[a collision-limit estimate on PBE0-D3(BJ) with Lindemann falloff] gas-phase reaction SiClF3 → SiF3 + Cl (remark: not checked against measurements): log10 of an upper bound on the rate constant in s⁻¹ (300 °C, in 100 Pa of N2) = -27.2
[rev-vdW-DF2//r²SCAN+rVV10] clean (110) surface of molybdenum, reaction BuCN → C5H8N* + H* (by C-H scission; BuCN = pentanenitrile), 1.12 nm² cell (remark: r2SCAN+rVV10 missed its lab check on barriers): activation barrier (from the adsorbed state) = 0.77 eV, transition-state energy (relative to the separated reactants) = -2.67 eV
[DFT (r2SCAN)] diamond cubic Si, Sc interstitial, net spin 0 μB at charge +3 and 1 μB at charge +2 (remark: one charge would lose its carrier to a band; such barriers missed their lab check, and real ones can be far lower): Marcus capture barrier (hole capture at charge +2) = 0.11 eV
[TASK on r²SCAN geometries] Si (Fd-3m) doped with 0.781 at.% substitutional B (3.9×10²⁰ cm⁻³), periodic array of neutral dopants, at the undoped r2SCAN lattice, no spin-orbit coupling (remark: the same calculation in HSE06 missed its lab check): theoretical change in the band gap on doping (between the host-like band edges) = -0.013 eV
[r²SCAN+rVV10] tetragonal (P42/nmc) Hf0.5Zr0.5O2 with uncompensated vacancies on 3.12% of the O sites, clamped to the polar phase's (111) plane at -2% biaxial strain, in its own lowest orientation, one quasi-random Hf16Zr16O62 cell (remark: not checked against measurements; the tetragonal cell is distorted, and is tetragonal only on average; the atoms moved further after the cell was relaxed, which leaves some stress): shortest edge of the pseudocubic cell = 5.048 Å, middle edge of the pseudocubic cell = 5.048 Å, longest edge of the pseudocubic cell = 5.195 Å
[r²SCAN + T-matrix and Boltzmann transport] rutile GeO₂ in #136, Y on the Ge site, charge -1, no free-carrier scattering, 1e20 defects/cm³, 300 K, relaxation-time approximation (remark: this method missed its lab check on dopants that give free carriers; the defect's scattering is probably a little low; rough, as an atom is too loosely held to be harmonic): phonon frequency (below which 50% of the heat is carried) = 3.7 THz, phonon mean free path (below which 50% of the heat is carried) = 70 nm
[ωB97X-D3(BJ)] the transition state of the gas-phase protolysis BBr3 + HCl → BBr2Cl + HBr, singlet path: magnitude of the imaginary frequency = 914 cm-1, total Hirshfeld charge on the first reactant's atoms = -0.13 e
[B3LYP-D4/C-PCM with 12 explicit outer waters] [Co(HO₂)(H₂O)₅]⁺ cation in water, octahedral, quartet, ligand bound by 1 O, protonated at O; ligand, in any protonation state: peroxide: mean bond length from Co to the ligand's O = 2.007 Å, mean bond length from Co to water = 2.164 Å, number of hydrogen bonds donated to the outer waters = 9, number of hydrogen bonds accepted from the outer waters = 5
[RPBE//r²SCAN+rVV10] CuCl₂ (001), reaction Cu(HCOO)2* → Cu vacancy + Cu(HCOO)2(g) at a top Cu atom (originally bonded to 4 Cl), 1.67 nm² cell (remark: not checked against measurements; a lower magnetic state may exist; a state may be metastable; its electronic state is in doubt): desorption energy of the etch product = 0.15 eV
[r²SCAN+rVV10] Gd-doped wurtzite Al₀.₈₃Sc₀.₁₇N with Gd on 8.33% of cation sites, stress-free, one quasi-random Al36Sc8Gd4N48 cell: effective coordination number of Al = 4.0, mean bond length of Al = 1.909 Å, effective coordination number of Gd = 4.1, mean bond length of Gd = 2.221 Å, effective coordination number of Sc = 3.9, mean bond length of Sc = 2.076 Å
[ωB97M-V//ωB97X-D3(BJ)] the gas-phase dissociation Ru(cod)(CO)⁺ → Ru(CO) + cod⁺, cod: 1,5-cyclooctadiene (remark: not checked against measurements): dissociation energy at 0 K = 4.93 eV
[HSE06 + Boltzmann transport with a constant mean free path] Nb2C in Pnma, r2SCAN structure, axes b < c < a (remark: the same calculation in r2SCAN missed its lab check): apparent carrier density from the size of the mean Hall coefficient at 295 K = 0.420 ×10²² cm⁻³, Hall mobility at 295 K per nm of mean free path = 3.80 cm²/(V s)
[r²SCAN ΔSCF on r²SCAN+rVV10 geometries] hydroxylated α-cristobalite SiO₂(101) (single silanols, 4.9 OH/nm²), O atom (bonded to C and Hf; one of 4 alike) of intact adsorbed Hf(OEt)4, coverage 0.61 per nm² (remark: not checked against measurements; at best metastable, as a reacted form is lower): core-level O 1s binding-energy shift (relative to O bonded to C and Hf in gaseous Hf(OEt)4) = 0.02 eV, initial-state part of the O 1s shift (relative to O bonded to C and Hf in gaseous Hf(OEt)4) = 0.59 eV, final-state (screening) part of the O 1s shift (relative to O bonded to C and Hf in gaseous Hf(OEt)4) = -0.57 eV
[HSE06 ΔSCF] non-crystalline SiO₂ layer over a non-crystalline InGaZnO₄ underlayer, O atom (bonded to 2 Si at 1.64 to 1.66 Å and 1 In at 2.43 Å; 5.4 Å from the defect's centre; 3.0 Å into the amorphous SiO2 from the interface) at an O vacancy (charge 0; 1.3 Å into the amorphous InGaZnO4 from the interface) in a stack (remark: atoms' shifts narrowly missed their lab check; one small model of the interface; includes a wider rearrangement of the stack): core-level O 1s binding-energy shift (relative to the same atom without the defect) = 0.92 eV
[r²SCAN-D4/SMD//B3LYP-D4 with 12 explicit outer waters] reaction [In(H₂O)₆]³⁺ + C₂H₃N₃ ⇌ [In(C₂H₃N₃)(H₂O)₅]³⁺ + H₂O in aqueous solution, ligand, in any protonation state: 1,2,3-triazole (remark: the same calculation in ωB97M-V/SMD missed its lab check; the method's mean absolute error on like measurements is 1.9 log units): log10 of the binding constant at 25 °C = 2.8
[rev-vdW-DF2] SO₂ adsorbed on the clean TiN(100) surface, coverage 0.86 per nm², intact: shortest bond from adsorbate O to surface Ti = 2.04 Å
[HSE06 (relaxed in HSE06)] nitrogen substituting for oxygen in amorphous indium gallium zinc oxide (In:Ga:Zn = 2:1:3), mean over sites, Fermi level at the conduction band minimum, against ½N2 and ½O2 (remark: a learned potential made the glass; not checked against measurements, and a related check on crystals missed): formation energy (charge +1) = 5.28 eV, formation energy (charge 0) = 4.71 eV, formation energy (charge -1) = 4.03 eV
[RPBE] Cu self-diffusion along the Σ9 (111)/(-1-15)[1-10] asymmetric tilt grain boundary in fcc Cu (remark: the same calculation in r2SCAN missed its lab check; may depend on the cell's width): migration barrier of the Cu self-interstitial (along [11-2]) = 1.20 eV
[r²SCAN with semicore states] amorphous In-Ga-Zn oxide (In:Ga:Zn = 3:1:1), O atom (bonded to 1 In, 2 Ga and 1 Zn at 1.87 to 2.36 Å), defect-free, quenched sample 2 (remark: such values missed their lab check; a learned potential made the glass): quadrupole coupling C_Q of ¹⁷O = 2.15 MHz
[HSE06 on r²SCAN geometries] non-crystalline Ga-Zn oxide of metal composition Ga:Zn = 2:1, Zn atom (neighbours O at 1.95, 1.96, 1.97, 2.11 and 2.50 Å; nearest metal Zn at 2.90 Å; 4.11 Å from the defect) at an O vacancy (charge +1; the missing O was bonded to 2 Ga and 2 Zn; nearest metals Ga at 1.8 Å, Zn at 2.1 Å, Ga at 2.4 Å, Zn at 2.5 Å and Ga at 3.4 Å) (remark: a learned potential made the glass; this form is never the stable one in HSE06): net s spin on the atom (in its PAW sphere) = 0.003 electrons, net p spin on the atom (in its PAW sphere) = 0.003 electrons, net d spin on the atom (in its PAW sphere) = 0.001 electrons
[rev-vdW-DF2] fragmentation of adsorbed CH₃NH₂ into CH₃ and NH₂ adspecies on Si-terminated Mo₃Si(110): C-N distance in the transition state (breaking bond) = 2.23 Å, magnitude of the transition state's imaginary frequency (rigid slab) = 508 cm-1, net Bader charge on the adsorbate in the transition state = -0.49 e, zero-point correction to the forward barrier = -0.19 eV
[r²SCAN with HSE06 band edges] alpha-AlF₃, Mo on the Al site: zero phonon line (electron capture at charge +1) = 5.92 eV, relaxation energy (electron capture at charge +1) = 1.43 eV, mean phonon energy (electron capture at charge +1) = 87 meV, lower bound on the Huang Rhys factor (electron capture at charge +1) = 16.4, classical barrier to nonradiative capture (electron capture at charge +1) = 3.52 eV, emission width at 300 K (electron capture at charge +1) = 0.86 eV
[PBE0-D3(BJ)//ωB97X-D3(BJ)] gas-phase dissociative electron attachment e⁻ + HfCp(OH)2 → Hf(OH)2⁻ + Cp (remark: not checked against measurements): thermochemical threshold energy at 0 K = 4.06 eV
[optB88-vdW//rev-vdW-DF2] reaction chain-C6* → 2 CCC* on Ni-terminated δ-Ni2Si(100) (axes b < a < c), chain-C6: a chain of bare carbon atoms (remark: not checked against measurements): reaction energy (each species adsorbed separately) = 1.31 eV
[RPBE] diffusion of the Si vacancy along the coincidence interface of Si-terminated NiSi2(111) with Ti-terminated TiN(111), matched at 7:12 surface cells, rotated by 10.9°, TiN strained by -2.8% and -2.8% (remark: the same calculation in r2SCAN missed its lab check; an idealized interface): migration barrier (along [-101]) = 1.32 eV, migration barrier (along [1-21]) = 1.32 eV, migration barrier in the easiest direction minus the bulk's = 0.12 eV, migration barrier in the easiest direction minus the bulk's, plus the segregation energy = 0.08 eV
[r²SCAN on r²SCAN+rVV10 geometries] amorphous Al2SiO5, one H2 molecule, at one cell's bottleneck, in a ring of 2 Al, 3 Si and 5 O atoms, centred 1.64 Å from the nearest atom of the undisturbed glass, closest contact H to O 2.00 Å (remark: not checked against measurements; a learned potential made the glass): barrier to permeation (highest point of the easiest path through the glass, relative to the free gas) = 1.41 eV, barrier to diffusion (highest point of the easiest path through the glass, relative to the lowest site) = 1.26 eV
[PBEsol on r²SCAN geometries] an extra Ga atom in borosilicate glass with four B to 15 Si, Fermi level at mid-gap (remark: not checked against measurements; the glass is a bond-switching model): most stable charge state = 1 e
[rev-vdW-DF2] acetylacetonate release Zn(C₂H₅)(acac)* → Zn(C₂H₅)* + acac* on ruthenium (0001), acac: acetylacetonate (remark: this method puts whole depositions too far uphill): reaction energy (each species adsorbed separately) = -0.20 eV
[DFT (PBEsol)] Al in #225, substitutional W dopant (remark: this method missed its lab check): change in formation energy at a hydrostatic volume change of -1.5% = -38 meV, change in formation energy at a hydrostatic volume change of +1.5% = 41 meV, change in formation energy at -2% biaxial strain in the (111) plane = -62 meV, change in formation energy at +2% biaxial strain in the (111) plane = 68 meV, change in formation energy at -1% strain under uniaxial stress along [100] = -7 meV, change in formation energy at +1% strain under uniaxial stress along [100] = 10 meV
[transition-state theory on r²SCAN+rVV10] bare C54-TiSi₂(001) slab, dicarbonyl(cyclopentadienyl)(ethyl)ruthenium adsorbed, 1.57 nm² cell, gas at 10 Pa (remark: not checked against measurements; includes a rearrangement of the surface; the adsorbed molecule has a nearly broken bond; the slab has a lower form): log10 of the equilibrium fractional coverage by the intact molecule, ignoring reactions (250 °C) = 0.0
[DFT-LDA] cation-codoped polar orthorhombic Hf₀.₅Zr₀.₅O₂ containing La (12.5% of cation sites) and Nb (12.5% of cation sites), stress-free, one quasi-random Hf12Zr12La4Nb4O64 cell, uniform polarization reversal through the tetragonal structure (remark: not checked against measurements): switching barrier = 20.8 meV per formula unit, energy of the reversed state relative to the start, with the dopants left in place = -10.2 meV per formula unit, spontaneous polarization (half the charge switched along c) = 50.5 μC/cm²
[harmonic transition-state theory on r²SCAN+rVV10//rev-vdW-DF2] Cl abstraction from CuCl* by Al(N(CH₃)₂)2* to produce Cu* and Al(N(CH₃)₂)2Cl* on the Al-terminated θ-CuAl₂(001) slab (remark: the same calculation in rev-vdW-DF2 missed its lab check on barriers; the surface itself rearranges; the barrier may be too low, as DFT didn't follow the whole path): log10 of the backward rate constant in s⁻¹ (300 °C, per site at unit coverages) = 2.2